When the complex formed by Ga substituting for Ge and Ga substituting for Ge in argutite (germanium dioxide) (charge 0, spin 1, about Cs symmetry, nucleus: Ga with 6 O at 1.87 to 2.08 Å, part of the defect, 2.04 Å from the atom with the most spin) is calculated with DD-PBE0 on HSE06 geometries (remark: the isotropic part lacks core polarization), the A_iso(⁶⁹Ga) is -36.2 MHz and the Ga-69 dipolar hyperfine constant A_dip (A∥ = A_iso + 2A_dip) is -0.79 MHz.